* ordered In₀.₂₅Al₀.₅Ga₀.₂₅As₀.₅Sb₀.₅ [Pm, #6]: PET-OMAD-S (machine-learned potential) shear modulus (Hill average) 27.00 GPa, Young's modulus (Hill average) 69.50 GPa, highest zone-centre vibration of the computed cell 343.9 cm⁻¹, energy of mixing from InGa3As2Sb2 and InAl3As2Sb2 in the Pm structure 3.670 meV/atom
* 3R-niobium(IV) sulfide, 2D sheet, 1L: PBE+D3(BJ) work function 6.1 eV
* La2ScInO6 [P21/c]: DFT (PBE) energy of formation -3.0 eV/atom
* MgMn₄O₆ [P1̄, #2], neutral interstitial F atom, 33 atoms per supercell: DFT (PBEsol) largest shift of a host atom 1.054 Å
* TiSi3C4 [Pmm2], neutral Si vacancy (site 2 of 2), 32-atom cell: DFT (PBE) net spin moment of the cell 2 μB, largest spin moment on one atom 0.759 μB
* cinnabar mercury(II) telluride, (101̄0) surface plane, film thickness 6.8 Å: HSE06@PBE calculated band gap 1.2 eV; vs expt.: bulk HgTe (phase not stated): band gap 0.0 eV (zero-gap material)
* RbBe₂BO₃F₂ [R32, #155], neutral B monovacancy, 36 atoms per supercell: PBE+D3(BJ) net spin moment of the cell 3 μB, largest spin moment on one atom 0.514 μB
* AgCdSb [F-43m], (110) surface, 4.6 Å film: DFT (PBE) calculated band gap 0.0 eV
* α-cristobalite-like carbon dioxide [P4₁2₁2, #92], (1 0 0) surface plane, film thickness 6.1 Å: DFT (PBE) mean distance to the nearest neighbour 1.294 Å, distance between the film's outermost nuclei 7.103 Å, shortest distance between two atoms 1.191 Å
* L12 MnNi₃ [Pm3̄m, #221], (1 1 1) surface plane, film thickness 6.1 Å: DFT-LDA (remark: doubtful: it includes the strain energy of another functional's geometry) surface energy 3.1 J/m2
* TiPtSe3Te, P substituting for Te in a sheet, 1 in 6: DFT (PBEsol) lattice constant a 3.563 Å, lattice constant b 6.041 Å, height between the outermost atoms 3.496 Å, mean distance from the doped site to its 3 nearest neighbours 2.473 Å, change in area per atom -1.219 %
* CuPt-ordered InGaSb2 [R3m]: DFT-LDA (remark: doubtful) density of states within about 0.2 eV of the Fermi level 0.022 states/eV per atom